Computed values

crystal & space group & functional & remark & result \\
\hline
Ga4 Rh5 W1 & P4/mmm & DFT-r2SCAN & - & unscreened free-carrier plasma energy ħω_p 4.72 eV; smallest principal Drude plasma energy ħω_p 4.40 eV; energy of the lowest plasmon mode 20.95 eV; solar absorptance of an opaque sample 42 %; fraction of daylight transmitted by a 10-nm-thick film 24 %; width of the hyperbolic region 0.00 eV \\
Co1 Ni2 Pd1 Sc4 & R-3m & DFT-r2SCAN & metallic, and in good metals electrons carry most of the heat & B/G 2.12; speed of sound (longitudinal) 5.53 km/s; shear wave velocity 2.97 km/s; v$_m$ 3.32 km/s; characteristic Debye temperature Θ 390 K; minimum lattice thermal conductivity 1.0 W/m·K \\